Simulation summary

Compound & Space group & System & Functional & Remark & Specific surface energy [J/m^2] \\
\hline
hexagonal AgCuAl$_2$ (11-20) & P-6m2 & 8.5-Å-thick slab & DFT-PBEsol & - & 1.13 \\
YScO3 & Pnma & (100) surface, 8.6 Å film & PET-OMat-S (machine-learned potential) & - & 1.21 \\
trigonal In$_2$AlNSb$_2$ (11-20) & P3m1 & 4.1-Å-thick slab & DFT-PBEsol & - & 0.21 \\
cubic indium mononitride (InN) & F-43m & (110) facet, 12.5-Å-thick slab & TPSS & doubtful: it includes the strain energy of another functional's geometry & 1.35 \\